First-principles data

[r²SCAN] Ru2Si (space group Pnma), +2% biaxial strain in the (100) plane: longest Ru bond length in the first coordination shell = 2.926 Å, ε_⊥ (normal to the (100) plane) = -1.791 %
[WC] Mg3ZnO4 (space group Pm-3m): V/N = 9.5 A^3/atom
[GGA-PBE] monoclinic Li2SO4, [010] axis strained by -3%, remaining dimensions unchanged: strain energy E_s = 3.412 meV/atom, σ (uniaxial, tension positive) = -2.386 GPa
[LDA] PbMnI4 (space group No. 166), lattice parameters set to PbCdI4 values: net magnetization = 0.83 Bohr magnetons per atom
[LDA] NbWV2S8 (space group No. 187), spin-unpolarized (remark: doubtful): density of states within about 0.4 eV of the Fermi energy = 0.556 states/eV per atom
[GGA-PBE] cubic perovskite CsPbBr3: a = 6.006 Å, D_calc = 4.444 g/cm^3, average nearest-neighbor distance = 3.252 Å, shortest interatomic distance involving Pb = 3.003 Å; vs experiment: a = 5.874 Å (perovskite, high-temperature form); CsPbBr3 (orthorhombic, Pnma): density 4.86 g/cm³
[GGA-PBE] NbNO (space group No. 109): a = 3.936 Å, cell length c = 10.38 Å, D_calc = 5.078 g/cm^3, average nearest-neighbor distance = 1.940 Å, shortest center-to-vertex distance in the Nb coordination polyhedron = 1.923 Å, longest Nb bond length in the first coordination shell = 2.079 Å
[HSEsol] ScAlN2 (space group P3m1), -3.6% uniaxial strain along [11-20], other dimensions held: calculated lowest direct bandgap = 4.462 eV
[GFN1-xTB (tight binding)] NaCl-type AgCl, +2.4% (111) biaxial strain: strain energy E_s = 1.227 meV/atom, mean in-plane normal stress in the tension-positive convention = 0.393 GPa
[r2SCAN+rVV10] Ga4Se3S (space group P3m1), -3% biaxial strain in the (0001) plane: calculated lowest direct bandgap = 2.145 eV
[PBE+D3(BJ)] ordered WS0.5Se1.5 (space group No. 164), pressure: 0.5 GPa: volumetric strain = -0.934 %
[HSE06@PBE] CsHgAs3O6 (space group No. 146), -1% (0001) biaxial strain: calculated E_gap = 2.84 eV
[GGA-PBEsol] SiO2 (space group No. 182), +2.4% (0001) biaxial strain: conduction-band effective mass = 0.58 m0; vs experiment: SiO2 (amorphous): electron mass 0.5 m_e (film, tunnelling effective mass, thermally grown thin oxide, Fowler-Nordheim tunnelling)
[GGA-PBEsol] Eu2SrP2O8 (space group R-3m): largest local magnetic moment (spin contribution) = 6.677 Bohr magnetons
[bond-order (force field)] ordered Cd0.5Zn0.5Te (space group No. 160), -2.25% biaxial strain in (0001), no Poisson relaxation (remark: without LO-TO splitting): highest-frequency Γ mode without LO–TO splitting = 238 cm^-1
[PBE+D3(BJ)] ordered Mg0.5Zn0.5H2O2 (space group No. 10), +2.4% (100) biaxial strain: strain energy E_s = 5.006 meV/atom, mean in-plane normal stress in the tension-positive convention = 4.496 GPa